Computed values

BaMgS2 (space group Pnma)
functional: PET-OMAD-S (machine-learned potential)
average lattice thermal conductivity at room temperature: 2.187 W/(m K)
mean phonon thermal conductivity κph at room temperature, excluding phonon-isotope scattering: 2.215 W/(m K)